the reaction SiHN(C(CH3)(NCH3))(CH3)* → SiN(C(CH3)(NCH3))(CH3)* + H* on Ru(10-11) / r2SCAN+rVV10//rev-vdW-DF2 (remark: not checked against measurements) / reaction energy for separately adsorbed reactants and products: -0.62 eV
CH3OH* + Br* → CH3O* + HBr* on Mo(110) (5.3 Br/nm² precoverage), A = 1.12 nm² / optB88-vdW//rev-vdW-DF2 (remark: not checked against measurements; the layer rearranges into a higher form than its reference, and a lower one may exist) / reaction energy for separately adsorbed reactants and products: 0.71 eV